First-principles data

DFT-r2SCAN gives PdCo3 (#129) a density of 9.87 g/cm³, an E_hull (compound itself excluded from the hull) of 36 meV/atom, a cohesive energy of 4.54 eV/atom and a DOS(EF) of 0.75 per eV per atom. DFT-r2SCAN predicts that Sc2Zr2C3 (C2/m) has a volume of 15.0 Å³/atom. DFT-r2SCAN gives ScCuY2O6 (#2) a K0 of 167 GPa. PBEsol, at the ground state's structure predicts that AlLaSr2O5 (#46) (site: Sr2) has an estimated energy separation from the Ce³⁺ 5d state to the conduction band minimum of 0.86 eV. r²SCAN+rVV10 predicts that the (010) TiS5 surface (#63) has a surface energy γ of 0.16 J/m². DFT-r2SCAN gives the (10-17) Co3MnTa2 surface (#166) a surface energy γ of 2.78 J/m². DFT-PBEsol gives SrGeN2 (#122) a G of 58 GPa and a tensile modulus of 149 GPa. r²SCAN+U gives Mn2Cd5O8 (#71) a net magnetic moment μ of 0.00 μB per atom. r²SCAN+rVV10 gives Pd6Ge2Bi (P-62c) a density of 11.39 g/cm³, an E_hull (compound itself excluded from the hull) of 38 meV/atom, a cohesive energy of 4.56 eV/atom and a DOS(EF) of 0.17 per eV per atom. DFT-r2SCAN gives Zr6Pd16Si7 (R3m) a calculated energy band gap of 0.00 eV. DFT-HSE06 gives VCrO2F6 (#8) a calculated minimum direct energy gap of 3.92 eV. r²SCAN+rVV10 predicts that Sc3CsO5 (#12) has a density of 4.18 g/cm³, an E_hull (compound itself excluded from the hull) of 45 meV/atom and a cohesive energy of 6.54 eV/atom.